{"compound": "amorphous gallium zinc oxide with an atomic Ga:Zn ratio of 5:1", "system": "Ga atom (bonded to 5 O; 3.84 Å from the defect) at an O vacancy holding one H (charge +1; as H on metal; the missing O was bonded to 3 Ga; nearest metals Ga at 1.7 Å, Ga at 1.8 Å, Ga at 2.6 Å, Ga at 3.3 Å and Ga at 3.4 Å)", "method": "r²SCAN", "remark": "such values missed their lab check; a learned potential made the glass; includes a lasting rearrangement of the glass", "⁷¹Ga quadrupole coupling C_Q (eQV_zz/h) [MHz]": 6.3, "asymmetry parameter η of the electric field gradient tensor": 0.75}